Simulation summary

| compound | functional | remark | ΔH_rxn at 298 K [kJ mol⁻¹] |
|---|---|---|---|
| gas-phase reaction TaHI4 → TaI3 + HI | r2SCAN-D4//PBE0-D3(BJ) | not checked against measurements | 243.1 |